First-principles data

crystal; space group; measured; functional; result
CaOF; C2/m, No. 12; -; SevenNet-0 (machine-learned potential); "Hill-averaged shear modulus GH 34.76 GPa; VRH-averaged elastic modulus E 89.06 GPa; polycrystalline Poisson's ratio ν (Hill average) 0.281; polycrystalline P-wave velocity 6.076 km s⁻¹; speed of sound (shear waves, polycrystal) 3.354 km s⁻¹; Debye characteristic temperature from elastic data 467.9 K"
HfSe2; R-3m; HfSe2 (phase not stated): band gap = 1.13 eV (indirect, bulk); HSE06+D3(BJ); theoretical band gap 0.75 eV